Simulation summary

Compound, Symmetry, System, Functional, Remark, Result
monoclinic AuSnSbTe3 (010) surface, P21/m, film thickness 8.6 Å, vdW-DF2, -, theoretical band gap 0.58 eV
rhombohedral Pt2Ag3, R-3m, -, r²SCAN+SOC, -, density of states within about 0.2 eV of the Fermi level 0.378 states/eV per atom
tetragonal NaHg2GaO4, I-42m, -, r2SCAN, -, mean electron mass 0.11 electron masses
rhombohedral In3Te4, R-3m, "Au at the In position (Au_In) (site 2 of 2), 1 of 12 replaced", PET-OMAD-S (machine-learned potential), doubtful: it includes the strain energy of another functional's geometry, substitution energy 1.01 eV
cubic Ir8Al7Co, Fd-3m, widely separated impurity pair, r²SCAN+rVV10, doubtful, interaction energy of the pair (negative for attraction) 0.383 eV
orthorhombic Mg3Y3Hg3TlIn2, Imm2, -, LDA, doubtful: it includes the strain energy of another functional's geometry, energy of formation -0.50 eV per atom
trigonal In2AlP2As, P3m1, "neutral Al-on-In antisite defect (Al_In) (site 3 of 4), vs. pure elements, 48 atoms/cell", r2SCAN, -, defect formation energy -0.69 eV
LaPdGa, P-6m2, "neutral La vacancy, 36-atom cell", HSE12s, -, density of states within about 0.4 eV of the Fermi level 0.660 states/eV per atom